When Sc7Si2Te2 [Imm2] is calculated with r²SCAN, the net magnetic moment μ is 0.0 μB/atom.
We ran r²SCAN+U on MnB2O4 [Pbcn] and found that its net magnetic moment μ is 0.0 μB/atom.
When K3BiAs6Se12 [P-3] is calculated with r²SCAN, the net magnetic moment μ is 0.0 μB/atom.
When Mg3Ag3Au2 [Pmmm] is calculated with r²SCAN, the net magnetic moment μ is 0.0 μB/atom.
When Zr6Rh7Ga16 [Fm-3m] is calculated with PBEsol, the net magnetic moment μ is 0.0 μB/atom.
When Ta2V3C4 [C2/m] is calculated with r²SCAN, the net magnetic moment μ is 0.0 μB/atom.
When SrGeSe2 [P21/c] is calculated with HSE06+D3, the net magnetic moment μ is 0.0 μB/atom.
We ran HSE06 on Mg4InAl3Cr4S16 [P2/m] and found that its net magnetic moment μ is 0.0 μB/atom.
When NaZrNi [Cmcm] is calculated with r²SCAN, the net magnetic moment μ is 0.0 μB/atom.
When PrCoC2 [Cc] is calculated with r²SCAN (remark: 4f moments left out; the magnetic order is undecided), the net magnetic moment μ is 0.0 μB/atom.
When Zr3AsO [Cmcm] is calculated with r²SCAN, the net magnetic moment μ is 0.0 μB/atom.
We ran r²SCAN+rVV10 on Ag2CuAsSe4 [I-4] and found that its net magnetic moment μ is 0.0 μB/atom.